rev-vdW-DF2//r2SCAN+rVV10 gives the removal of one surface atom as GeH(g) on (2×1)-reconstructed Ge(100) carrying one H on every dimer atom (cell area 1.28 nm²) (remark: not checked against measurements; an upper bound) a removal energy (at the easiest site found, with any ligands taken from the surface) of 5.07 eV.
transition-state theory on r2SCAN+rVV10 predicts that the reaction C5H5* → C5H4* + H* (ligand's decomposition on a metal; following CpH → C5H5* + H) on bare W(110) surface (surface supercell of 1.13 nm²) has a log10 of the rate constant of crossing the barrier in s⁻¹ (100 °C) of 2.6, a log10 of the rate constant of crossing the barrier in s⁻¹ (200 °C) of 4.9, a log10 of the rate constant of crossing the barrier in s⁻¹ (300 °C) of 6.4 and a log10 of the rate constant of crossing the barrier in s⁻¹ (400 °C) of 7.5.
r2SCAN ΔSCF predicts that Al on Ga's site next to Mg on Ga's site in beta-Ga2O3 (C2/m) (charge -1, on the Ga site with 6 O at 1.94 to 2.08 Å, atom: Mg with 6 O at 1.98 to 2.15 Å, part of the defect) (remark: such values missed their lab check, which had only other elements; the frozen core may make Mg's shifts 10 to 20% too large) has a core-level Mg 2p binding-energy shift (relative to Mg on Ga's site at charge -1) of 0.05 eV, an initial-state part of the Mg 2p shift (relative to Mg on Ga's site at charge -1) of 0.04 eV and a final-state (screening) part of the Mg 2p shift (relative to Mg on Ga's site at charge -1) of 0.01 eV.
r2SCAN on HSE06 geometries gives a complex of N incorporated on the O sublattice and N incorporated on the O sublattice in cassiterite (SnO₂) (charge 0, spin 1, about C2h symmetry, nucleus: Sn with 6 O at 2.04 to 2.07 Å, 4.71 Å from the atom with the most spin, mean of 2 alike) (remark: the isotropic part lacks core polarization) an isotropic ¹¹⁹Sn hyperfine coupling a of 15.3 MHz and an axial ¹¹⁹Sn hyperfine coupling b (A∥ = a + 2b) of 0.33 MHz.
r2SCAN+rVV10 predicts that an adatom of Re on free-standing monolayer 2H-MoS2 (remark: the same atoms are lower as another defect; such values missed their lab check) has a transition level above valence band (+2/+1) of -0.76 eV, a transition level below conduction band (+2/+1) of 2.53 eV, a transition level relative to the vacuum level (+2/+1) of -6.92 eV, a transition level above valence band (+1/0) of 0.55 eV, a transition level below conduction band (+1/0) of 1.21 eV and a transition level relative to the vacuum level (+1/0) of -5.61 eV.
ωB97M-V/SMD//B3LYP-D4 gives the aqueous cleavage of the Si-C bond of Si(OH)3-CH3 (a cluster model of a low-k organosilicate) by F⁻ (2 further explicit waters, etchant at 1 mol/L, associative path) (remark: this method missed its lab check) a Gibbs energy of the reactant complex relative to the separated reactants (25 °C) of 0.4 kJ/mol, a Gibbs energy of the first transition state relative to the separated reactants (Si-F forms, 25 °C) of 42.9 kJ/mol, a Gibbs energy of the intermediate relative to the separated reactants (adduct, 25 °C) of 29.6 kJ/mol, a Gibbs energy of the second transition state relative to the separated reactants (Si-C breaks and H transfer, 25 °C) of 144.7 kJ/mol and a Gibbs energy of the product complex relative to the separated reactants (25 °C) of -66.4 kJ/mol.
RPBE on r2SCAN geometries predicts that Ni on Si's site in TiSi2 (Cmcm) (the lowest of the inequivalent sites, rich limits set by the pure elements or spontaneous vacancies, ignoring other compounds) (remark: not checked against measurements) has a solution energy (Ti-rich, Ni from bulk Ni) of -1.31 eV and a solution energy (Si-rich, Ni from bulk Ni) of -0.62 eV.
r2SCAN+rVV10 predicts that Pca2_1 ZrO₂:(La,Sc) with 6.25% La and 6.25% Sc on the cation sublattice and 3.12% charge-compensating V_O on the O sublattice (stress-free, one Zr₂₈La₂Sc₂O₆₂ SQS, monodomain, 1 = long axis, 3 = polarization direction with fluorite as the nonpolar reference) (remark: not checked against measurements; a more distorted form of the stress-free polar phase is lower) has an elastic constant C44 of 75 GPa, an elastic constant C55 of 66 GPa and an elastic constant C66 of 96 GPa.
DD-PBE0 predicts that amorphous Ga-Zn-O (Ga:Zn = 5:1) containing one interstitial O₂ molecule (at the edge of a void, where it stays an S = 1 O₂ molecule at net charge 0, neither O attached to a metal, electron chemical potential at the CBM, O₂ gas reservoir) (remark: a learned potential made the glass; not checked against measurements, and a related check on crystals missed; without dispersion; one site in one model) has a formation energy (charge 0) of 1.07 eV, a formation energy (charge -1) of -0.40 eV and a formation energy (charge -2) of -1.84 eV.
r²SCAN gives interstitial H in a non-crystalline In-Ga-Zn mixed oxide (In:Ga:Zn = 10:1:1 by moles of metal) (S7 (177-atom structural model)) (remark: a learned potential made the glass; the activation energy is too high, to judge by measurements) a long-range migration barrier from the deepest site (charge +1) of 1.19 eV.
RPBE//r2SCAN+rVV10 predicts that the etch step O3(g) → 3 O (each on 3 Ti) (O3 breaking its O-O bond) on TiN(111) with Ti termination, clean (cell area 0.93 nm²) (remark: not checked against measurements; its electronic state is in doubt; r2SCAN+rVV10's magnetism here may be an artefact) has a reaction energy (from the separated reactants to the product) of -15.58 eV.
r2SCAN with half a core hole gives an O atom (neighbours Ga at 1.86 Å (which has 4 O), In at 2.11 Å (5 O), In at 2.20 Å (6 O)) in amorphous indium gallium zinc oxide with an atomic ratio of In:Ga:Zn = 3:2:1 (quenched, defect-free, sample ID 5, 1 eV broadening applied, energy calibrant: measured ZnO peak) (remark: not checked against measurements; a learned potential made the glass) a peak cross-section of the O K-edge absorption (1st of 4 peaks) of 1.07 Mb, a peak cross-section of the O K-edge absorption (2nd of 4 peaks) of 1.11 Mb, a peak cross-section of the O K-edge absorption (3rd of 4 peaks) of 0.53 Mb and a peak cross-section of the O K-edge absorption (4th of 4 peaks) of 0.43 Mb.
LAK on r2SCAN geometries predicts that a Ga atom (neighbours O at 1.91, 1.93, 1.94 and 2.08 Å; H at 1.68 Å; nearest metal In at 2.96 Å; 1.58 Å from the defect) at an O vacancy holding one H (charge 0; as H on metal; the missing O was bonded to 2 In and 1 Ga; nearest metals Ga at 1.6 Å, In at 1.7 Å, Ga at 3.3 Å, In at 3.4 Å and Zn at 3.5 Å) in amorphous indium gallium zinc oxide with an atomic ratio of In:Ga:Zn = 2:1:2 (remark: not checked against measurements; a learned potential made the glass; it may ionize in a larger cell; the isotropic part lacks core polarization; this form is never the stable one in HSE06) has an isotropic ⁶⁹Ga hyperfine coupling of -132 MHz, a principal ⁶⁹Ga hyperfine value (smallest in size) of -117 MHz, a principal ⁶⁹Ga hyperfine value (middle in size) of -140 MHz and a principal ⁶⁹Ga hyperfine value (largest in size) of -140 MHz.
RPBE predicts that a single W adatom on Ru(0001) with Pt in a quarter of its top layer (remark: the same calculation in r2SCAN+rVV10 missed its lab check on metal adatoms; the added element's arrangement is assumed) has an adsorption energy from the free atom (negative if bound) of -6.204 eV.
r²SCAN gives V2AlC (P63/mmc) (MAX-phase structure, in tension along [0001], other stresses relaxed) a volume change (at 1% tensile strain) of 0.5 %, a volume change (at 2.5% tensile strain) of 1.4 %, a volume change (at 5% tensile strain) of 3.0 %, a volume change (at 7.5% tensile strain) of 4.7 %, a volume change (at 10% tensile strain) of 6.6 % and a volume change (at 12.5% tensile strain) of 8.6 %.
r²SCAN gives a complex of La incorporated on the Zr sublattice and Nb incorporated on the Zr sublattice in monoclinic ZrO₂ (charge 0, atom: Nb with 7 O at 1.88 to 2.26 Å, part of the defect) a Bader charge of Nb (ground state) of 2.81 e.
harmonic transition-state theory on r2SCAN+rVV10//rev-vdW-DF2 gives the reaction SiH₃Cl* → SiH₃* + Cl* on Co/Si-terminated CoSi(100) precovered with 1.9 (Cp) per nm² (A = 1.56 nm²) (remark: the same calculation in rev-vdW-DF2 missed its lab check on clean surfaces' barriers; the barrier may be too high, as the path starts above the reactants' lowest state; the slab's lower magnetic state isn't used) a log10 of the backward rate constant in s⁻¹ (300 °C, per site at unit coverages) of 5.9 and a log10 of the reaction probability per collision from the gas (300 °C, if the layer doesn't block it) of 0.0.
r²SCAN gives C incorporated on the O sublattice in MgO (μ_tot(q = +5) = 1 μB, μ_tot(q = +4) = 0 μB) (remark: it has rearranged away from the named sites; one charge is never the lowest (negative U); an unsure charge correction; one charge would lose its carrier to a band; such barriers missed their lab check, and real ones can be far lower) a classical capture barrier from the configuration-coordinate curves (hole capture at charge +4) of 0.94 eV.
ωB97X-D3(BJ) gives the gas-phase proton-transfer reaction W(NH₂)₃F₃ + NH₃ → W(NH₂)₄F₂ + HF a W-F distance (reacting bond in the first reactant) of 1.90 Å, a W-F Mayer bond order (reacting bond in the first reactant) of 0.92, a Hirshfeld charge on the W in the first reactant of 0.80 e, a H-N distance (reacting bond in the second reactant) of 1.01 Å and a H-N Mayer bond order (reacting bond in the second reactant) of 1.00.
ωB97M-V/SMD//B3LYP-D4 predicts that the wet-etch step in which aqueous OH⁻ cleaves Si(OH)₃-F at the Si-F bond (with 2 extra explicit water molecules and 1 M etchant, via an associative route) (remark: this method missed its lab check) has a gas-phase electronic part of the Gibbs energy barrier at 25 °C of 31.0 kJ/mol, a continuum solvation part of the Gibbs energy barrier at 25 °C of 13.1 kJ/mol, a zero-point part of the Gibbs energy barrier at 25 °C of -1.6 kJ/mol, a thermal enthalpy part of the Gibbs energy barrier at 25 °C of -5.5 kJ/mol and an entropic (-TΔS) part of the Gibbs energy barrier at 25 °C of 13.0 kJ/mol.
transition-state theory on r2SCAN+rVV10 gives the reaction Cl* + H* → HCl(g) (recombinative desorption) at neighbouring atoms of two dimers in one row (Ge-Cl and Ge-H) on otherwise clean Ge(001)-2×1 having one Ga atom as dimer partner of the first atom (surface supercell of 2.56 nm²) (remark: this method missed its lab check on barriers; the saddle may be that of another motion) a log10 of the rate constant of crossing the barrier in s⁻¹ (300 °C) of -2.5, a log10 of the rate constant of crossing the barrier in s⁻¹ (400 °C) of 0.0 and a log10 of the rate constant of crossing the barrier in s⁻¹ (500 °C) of 1.8.
ωB97M-V/SMD//B3LYP-D4 predicts that the scission of the Si–Si bond in the Si native oxide model cluster SiH(OSiH₃)₂-SiH₃ by aqueous NH₂O⁻ (with 3 extra explicit water molecules and 1 M etchant, via an associative route) (remark: this method missed its lab check) has an electronic energy of the product complex relative to the separated reactants of -195.2 kJ/mol.
binary-encounter-Bethe (BEB) theory on G0W0 levels//ωB97X-D3(BJ) gives gaseous SiCl3(OSiMe3) (name: trichloro(trimethylsiloxy)silane) (remark: not checked against measurements) an electron energy at the peak of the ionization cross section of 72 eV.
r²SCAN predicts that a complex of Cl incorporated on the Se sublattice and In incorporated on the Zn sublattice in ZnSe (charge 0, Cs symmetry, local vibrational mode: the only one) (remark: the structure may be metastable in r2SCAN) has a share of the mode's kinetic energy (on the defect's Cl) of 0.66, a share of the mode's kinetic energy (on a Zn 2.37 Å from the defect's Cl, the higher in share of 2 such) of 0.07, a share of the mode's kinetic energy (on a Zn 2.37 Å from the defect's Cl, the lower in share of 2 such) of 0.07 and an angle of the motion from a ⟨110⟩ direction (for the defect's Cl) of 0 degrees.